[HSE06 hybrid DFT] cubic diamond (C), Au on a lattice site, charge +1, spin 1, about C3v symmetry, nucleus: C with 4 C at 1.52 to 1.55 Å, 3.89 Å from the atom with the most spin, mean of 3 alike: isotropic ¹³C hyperfine coupling a = 10.1 MHz, axial ¹³C hyperfine coupling b (A∥ = a + 2b) = 1.50 MHz, net spin on the atom (in its Voronoi cell) = 0.022 electrons, net s spin on the atom (in its PAW sphere) = 0.003 electrons, net p spin on the atom (in its PAW sphere) = 0.013 electrons